Calculated properties

## AlP(100)/Cu₂HgSiTe₄(001) heterointerface
r²SCAN+rVV10 with HSE06 band edges results
valence band offset (AlP relative to Cu₂HgSiTe₄): -0.65 eV
conduction band offset (AlP relative to Cu₂HgSiTe₄): 0.92 eV

## Pt(100) with a CoPt(001) overlayer
r²SCAN+rVV10 results
work of separation W_sep: 5.81 J/m²
shortest film–substrate distance: 2.61 Å
contact potential difference: -1.46 eV

## Ta₃N₅(001) with a GaSb(110) overlayer
r²SCAN+rVV10 results
work of separation W_sep: 0.68 J/m²
shortest film–substrate distance: 1.96 Å
interfacial dipole: 0.38 eV

## Ho₂O₃(100) with an YTaO₄(001) overlayer
r²SCAN+rVV10 results
work of separation W_sep: 1.65 J/m²
shortest film–substrate distance: 1.95 Å
interfacial dipole: 0.46 eV

## Cu(001)/pseudobrookite-type Ta₃N₅(110) interface
r²SCAN+rVV10 results
remark: this method failed its lab check
work of separation W_sep: 1.64 J/m²
work of adhesion (capped at twice the metal surface energy): 1.64 J/m²
contact angle: 101 degrees

## amorphous HfO₂ with an Au metal gate
r²SCAN results
remark: a learned potential made the glass
work function of the metal surface exposed by separating the interface: 5.125 eV
work of adhesion Wad for rigid separation: 0.464 J/m²

## Cc Cu2SiSe3(010) on P-3m1 HfSe2(0001)
r²SCAN+rVV10 results
work of separation W_sep: 0.22 J/m²
shortest film–substrate distance: 3.45 Å
interfacial dipole: -0.19 eV

## AlₓGa₁₋ₓN (x = 0.375)/GaN heterojunction grown on GaN(0001)
HSE06+SOC results
remark: this method failed a lab check: barrier for holes
valence band offset (Al₀.₃₇₅Ga₀.₆₂₅N relative to GaN): -0.236 eV